Task: estimate the r2SCAN meta-GGA result for vacancy-mediated vanadium diffusion on the Cu sublattice in Cu (copper) (path: the lowest for long-range travel).
Answer: E_mig 0.71 eV

Task: estimate the r2SCAN meta-GGA result for the Σ9 (114)[1-10] symmetric tilt grain boundary in diamond-cubic Si (remark: a lower structure may exist; may depend on the cell's size).
Answer: radius of the largest sphere that contains no nucleus 2.93 Å

Q: What does optB88-vdW//rev-vdW-DF2 give for HBr_ad → Br_ad + H_ad on MoSi2(10-11) (hexagonal, Si termination) (remark: the same calculation in rev-vdW-DF2 missed its lab check)?
A: The forward barrier E_a,fwd, referenced to the adsorbed reactant is 0.09 eV and the saddle-point energy with respect to the gaseous reactant is -0.23 eV.

Task: estimate the RPBE//r2SCAN+rVV10 result for the reaction Al* + 3 F* + Hacac(g) → Al vacancy + AlF2(acac)(g) + HF(g) at a top Al atom (originally bonded to 3 F and 3 O) on fluorinated (0001)-oriented alpha-phase Al2O3, fluorine areal density 10.2×10¹⁴ cm⁻² (reconstructed surface, 1.37 nm² cell) (remark: r2SCAN+rVV10 missed its lab check on which materials etch; the starting site has a lower form; the surface has many rebuilt forms, and lower ones may exist).
Answer: energy change of the overall reaction per etched atom 1.96 eV

Q: What does HSE06 hybrid DFT give for Ta2Si (space group I4/mcm) (r2SCAN structure)?
A: The product of bulk resistivity and electron mean free path for current along a, with constant mean free path is 18.2 ×10⁻¹⁶ Ω m², the resistivity–mean free path product for transport along c, constant-λ approximation is 14.0 ×10⁻¹⁶ Ω m² and the resistivity-mean free path product ρλ in the constant-λ approximation (from the orientationally averaged conductivity) is 16.5 ×10⁻¹⁶ Ω m².

Q: What does LAK on r2SCAN geometries give for an In atom (bonded to 5 O; 2.14 Å from the defect) at an O vacancy (charge +2; the missing O was bonded to 4 In; nearest metals In at 2.1 Å, In at 2.4 Å, In at 2.6 Å, In at 2.6 Å and Zn at 3.4 Å) in amorphous In-Ga-Zn oxide (In:Ga:Zn = 10:1:1) (remark: such values missed their lab check, which had only other elements; a learned potential made the glass)?
A: The ¹¹⁵In quadrupolar coupling constant C_Q is 189 MHz.

Task: estimate the TASK result for V_O near the a-HfO2/a-InGaZnO4 interface (2.4 Å from interface 1 in a-InGaZnO4, coordinated by 1 Ga, 2 In and 1 Zn) (remark: one site in one model; includes a wider rearrangement of the stack; not converged with the cell's size; a lower structure may be missing; the same calculation in HSE06 missed its lab check).
Answer: effective correlation energy U (negative for negative-U behavior), charge state +1 -1.08 eV

Q: What does r2SCAN-D4/SMD//B3LYP-D4 give for Si nitride Si-N bond cleavage by OH⁻ (SiH(OH)2-NHSiH3 cluster, aqueous phase) (3 added explicit waters, c(etchant) = 1 mol/L, along the associative path) (remark: this method missed its lab check)?
A: The Gibbs energy change ΔG for forming the prereaction complex from the separated reactants at 25 °C is -12.5 kJ/mol, the G_rel of the 1st TS (Si–O formation with 2-fold H transfer, 25 °C, separated reactants as reference) is 35.1 kJ/mol, the Gibbs free energy of the first intermediate (adduct) relative to the separated reactants at 25 °C is 13.6 kJ/mol, the G(TS2) − G(separated reactants) for H transfer at 25 °C is 31.2 kJ/mol, the relative Gibbs energy of the adduct INT2 (25 °C, separated reactants as zero) is 28.0 kJ/mol and the Gibbs free energy change from the separated reactants to the product complex at 25 °C is -46.2 kJ/mol.

Q: What does rev-vdW-DF2 give for PhSH adsorbed on bare β-Mo2N(001) (coverage 0.69 per nm², intact) (remark: the same calculation in r2SCAN+rVV10 missed its lab check; the surface is metastable, as it has a lower form; at best metastable, as a reacted form is lower in r2SCAN+rVV10)?
A: The binding energy to the surface (negative if bound) is -2.88 eV.

Q: What does r2SCAN-D4//ωB97X-D3(BJ) give for the dissociative (e,2e) reaction of gas-phase RhF5 leading to neutral RhF4 and the F⁺ ion (remark: not checked against measurements)?
A: The reaction threshold energy from thermochemistry at 0 K is 19.38 eV.

Q: What does r2SCAN meta-GGA give for an O atom (bonded to 1 In, 1 Ga and 1 Zn; 2.91 Å from the defect) at interstitial H (charge -1; as H on metal; nearest metals Zn at 1.7 Å, Ga at 1.7 Å, Zn at 2.8 Å, Zn at 2.9 Å and Ga at 3.1 Å) in amorphous indium gallium zinc oxide with an atomic ratio of In:Ga:Zn = 5:1:3 (remark: such values missed their lab check; a learned potential made the glass; usually not the lowest form at this charge; includes a lasting rearrangement of the glass)?
A: The oxygen-17 quadrupolar coupling C_Q is 5.48 MHz and the EFG asymmetry parameter η is 0.49.

Task: estimate the ωB97M-V//ωB97X-D3(BJ) result for the gas-phase dissociation ScCl2(SMe)⁻ → ScCl2⁻ + SMe (remark: not checked against measurements).
Answer: D(0 K) 3.69 eV

Q: What does r2SCAN-D4//ωB97X-D3(BJ) give for the gas-phase dissociative electron attachment e⁻ + Nb(OEt)4 → Nb(OEt)3 + OEt⁻ (remark: not checked against measurements)?
A: The reaction threshold energy from thermochemistry at 0 K is 2.44 eV.

Q: What does PBE0-D3(BJ) give for the gas-phase reaction SiF2(CH3)2 → SiF2CH2 + CH4?
A: The imaginary frequency of the transition state (magnitude) is 1029 1/cm, the C–H distance in the transition state, breaking bond is 1.781 Å, the Si–C distance in the transition state, breaking bond is 2.134 Å and the transition-state C–H distance for the bond being formed is 1.296 Å.

Q: What does rev-vdW-DF2//r2SCAN+rVV10 give for the etch reaction CuCl2(s) + 2 Hdmae(g) → Cu(dmae)2(g) + 2 HCl(g) (dmae = 2-dimethylaminoethoxide) of bulk CuCl2 (space group C2/m) (remark: only r2SCAN+rVV10 has a lab check's verdict)?
A: The energy change of the overall reaction per etched atom is 1.72 eV.

Task: estimate the transition-state theory on r2SCAN+rVV10 result for the reaction CH3O3S* + H2 → MeSO3H + H* at a full inhibitor layer of methanesulfonic acid (bound by MeSO3H → CH3SO3* + ½ H2; 5.7 per nm²) on clean (0001) facet of Ru (1.57 nm² slab cell, gas phase at 10 Pa) (remark: this method missed its lab check on layers' densities and losses; a higher saddle may lie on the way; the reference surface relaxed to a lower form).
Answer: k_B T² d ln k/dT for the reaction from the adsorbed state at 250 °C 1.49 eV, log10 A (s⁻¹), reaction from the adsorbed state, 250 °C 12.9, log10[k(250 °C)/s⁻¹] for the adsorbed precursor state reacting -1.4, log10 of the back-reaction rate constant in s⁻¹ at 250 °C 12.7 and log10 of the reactive sticking probability at 250 °C -16.8

Q: What does PBEsol ΔSCF on r2SCAN+rVV10 geometries give for a C atom (bonded to O and 2 C; one of 6 alike) of gaseous tris(acetylacetonato)rhodium (Rh(acac)3) (free molecule) (remark: its lab check passed, but lacked some of these elements)?
A: The vacuum-referenced C 1s core-level binding energy calibrated against one experimental peak is 291.62 eV and the XPS chemical shift of C 1s vs. C bonded to 4 H in CH4(g) is 0.78 eV.

Task: estimate the r2SCAN+rVV10 result for the reaction Si-O + HF → Si-F + H-O of one molecule with one Si-O bond in amorphous Al2SiO5 (at one 1.58 Å bond picked for a low transition state, with the attacked Si bonded to 4 O, and the leaving O to 1 Si and 1 Al at an angle of 142° to the bond, before the molecule comes) (remark: a learned potential made the glass).
Answer: net atomic charge on the attacked Si (Bader) 3.24 e and q_Bader(leaving O) -1.62 e

Task: estimate the ωB97M-V//ωB97X-D3(BJ) result for the homogeneous gas-phase conversion of WF6 to W(N(CH3)2)F5 by ligand exchange with Al(N(CH3)2)3 releasing Al(N(CH3)2)2F (remark: not checked against measurements).
Answer: relative enthalpy ΔH of the singlet TS in step 2 of 2 at 298 K (separated reactants as zero) -91.3 kJ/mol

Task: estimate the binary-encounter-Bethe (BEB) theory on Hartree-Fock orbitals with an ωB97M-V threshold result for gaseous Mn(MeCp)(CO) (name: carbonyl(methylcyclopentadienyl)manganese) (remark: not checked against measurements; Hartree-Fock's electronic state may differ from DFT's).
Answer: total electron-impact ionization cross section Q_ion(50 eV) 17.3 Å², total electron-impact ionization cross section Q_ion(70 eV) 18.6 Å², total electron-impact ionization cross section Q_ion(100 eV) 18.4 Å², total electron-impact ionization cross section Q_ion(200 eV) 15.1 Å², total electron-impact ionization cross section Q_ion(500 eV) 9.16 Å² and total electron-impact ionization cross section Q_ion(1000 eV) 5.64 Å²

Task: estimate the B2GP-PLYP-D3(BJ)//ωB97X-D3(BJ) result for gaseous S(OH)(OiPr) (name: hydroxo(isopropoxo)sulfur) (remark: not checked against measurements).
Answer: ionisation energy (vertical) 8.67 eV, IP_ad 8.03 eV, adiabatic EA (anion rearranges during geometry optimization) 1.28 eV and VDE of the anion after isomerisation 2.02 eV

Task: estimate the r2SCAN meta-GGA result for H diffusing interstitially in ZnSe (zinc selenide) (path: the lowest for long-range travel, charge +1) (remark: not checked against measurements).
Answer: lowest eigenvalue of the saddle-point elastic dipole tensor relative to the orientation-averaged ground state (positive for lattice expansion) -5.9 eV, ΔP_2 (ΔP_1 ≤ ΔP_2 ≤ ΔP_3), principal values of the saddle-point elastic dipole minus the orientation-averaged ground-state dipole, positive = expansive -0.9 eV and highest principal value of the activation elastic dipole tensor (saddle point minus orientation-averaged ground state, positive for expansion) -0.9 eV

Task: estimate the r2SCAN+rVV10 result for single ruthenium adatom on suspended monolayer WS2 (1H polytype) without defects (adsorption minimum, periodically repeated 81-atom sheet).
Answer: highest occupied molecular orbital (HOMO) energy with respect to the vacuum on the atom's side of the sheet -5.02 eV and energy of the lowest unoccupied state referenced to the atom-side vacuum level -4.24 eV

Task: estimate the r2SCAN+rVV10 result for SiH2(NMe2)2 adsorbed on bare Rh(111) (molecular adsorption, coverage 1.01 nm⁻²) (remark: at best metastable, as a reacted form is lower in r2SCAN+rVV10).
Answer: length of the shortest adsorbate-to-surface H-Rh bond 2.06 Å, largest adsorption-induced change in C-H bond length 0.035 Å, largest adsorption-induced change in Si-N bond length 0.019 Å and largest adsorption-induced change in C-N bond length -0.014 Å

Task: estimate the r2SCAN+rVV10 result for the reaction [C6H6N]* + MoO2Cl2 → Cl* + [C6H6N]MoO2Cl at a full inhibitor layer of aniline (bound by aniline + OH* → C6H6N* + H2O; 2.7 per nm²), less one molecule per cell, on amorphous TiO2 with 4.1 OH/nm² (A = 1.46 nm² per cell) (remark: an unconfirmed saddle; one patch of a glass that a learned potential made).
Answer: Mo–N distance between the reacting atoms in the transition state 2.32 Å, Cl–Ti distance between the reacting atoms in the transition state 2.99 Å, Mo–Cl distance between the reacting atoms in the transition state 2.34 Å and N–Ti distance between the reacting atoms in the transition state 2.18 Å

Q: What does r2SCAN meta-GGA give for a Zn atom (bonded to 4 O; 3.98 Å from the defect) at an O vacancy holding one H (charge -1; as H on metal; the missing O was bonded to 3 In and 1 Zn; nearest metals Zn at 1.8 Å, In at 2.2 Å, In at 2.7 Å, In at 2.8 Å and In at 3.4 Å) in amorphous indium gallium zinc oxide with an atomic ratio of In:Ga:Zn = 2:1:1 (remark: such values missed their lab check; a learned potential made the glass; it may ionize in a larger cell; metals trap two of the electrons, and in HSE06 such forms are almost never as stable as charge +1)?
A: The electric quadrupole interaction constant C_Q(⁶⁷Zn) is -22.2 MHz and the EFG asymmetry parameter η is 0.72.

Q: What does binary-encounter-Bethe (BEB) theory on Hartree-Fock orbitals with an ωB97M-V threshold give for gaseous guan (name: the neutral radical of the N,N'-diisopropyl-2-dimethylamidoguanidinato ligand) (remark: not checked against measurements)?
A: The Maxwellian EII rate coefficient at kT_e = 2 eV is 4.6e-16 m³/s, the Maxwellian EII rate coefficient at kT_e = 3 eV is 4e-15 m³/s, the Maxwellian EII rate coefficient at kT_e = 5 eV is 2.9e-14 m³/s and the Maxwellian EII rate coefficient at kT_e = 10 eV is 1.7e-13 m³/s.

Q: What does HSE06-D3(BJ)//r2SCAN+rVV10 with a CCSD(T) cluster correction give for the etch step (*C)3SiH + NF2(g) → (*C)3Si• + NHF2(g) (NF2• taking H) on 4H-SiC(0001) with a single hydrogen atom chemisorbed on each first-layer Si atom (simulation cell of 0.98 nm²) (remark: this method missed its lab check on barriers; on the hexagonally stacked one of this polytype's two terraces; semilocal DFT tends to lower or remove radicals' barriers)?
A: The forward barrier from the adsorbed state is 1.00 eV, the E(TS) − E(separated reactants) is 0.91 eV, the reverse barrier from the adsorbed products is 0.37 eV and the effective activation energy E_a,eff (largest rise from any state to any subsequent state, desorption included) is 1.00 eV.

Task: estimate the r2SCAN + T-matrix and Boltzmann transport result for B at the Ga position (B_Ga) in ZnInGaO4 (indium gallium zinc oxide) (space group No. 160) (ordered structure, charge state +2, off-center B, free-carrier scattering neglected, defect concentration 1 × 10²⁰ cm⁻³, directionally averaged) (remark: this method missed its lab check on dopants that give free carriers; the defect's scattering is probably a little low; the real, disordered material conducts heat much less well).
Answer: lattice thermal conductivity κ_L at 200 K 24.4 W/m·K, lattice thermal conductivity κ_L at 400 K 12.5 W/m·K and lattice thermal conductivity κ_L at 600 K 8.65 W/m·K

Task: estimate the B2GP-PLYP-D3(BJ)//ωB97X-D3(BJ) result for the gas-phase dissociative electron attachment e⁻ + NHEt → CH2=NH + CH3⁻ (parent molecule: ethylaminyl radical) (remark: not checked against measurements).
Answer: reaction threshold energy from thermochemistry at 0 K 0.88 eV

Task: estimate the DD-r2SCAN result for Zn at the Al position (Zn_Al) in AlN (aluminum nitride) (spin-polarized, total moment 2 μB at charge state +1 and 1 μB at charge state 0) (remark: such values missed their lab check).
Answer: emission bandwidth at 0 K for electron capture by a center of charge +1 0.49 eV

Task: estimate the rev-vdW-DF2 with HSE06 band edges result for Ru at the La position (Ru_La) in hexagonal lanthanum oxide (Δμ_i = 0 for all elements, relative to the elemental phases) (remark: not checked against measurements).
Answer: formation energy for E_F in the middle of the band gap 8.29 eV and preferred defect charge q with the electron chemical potential at mid-gap 0.00 e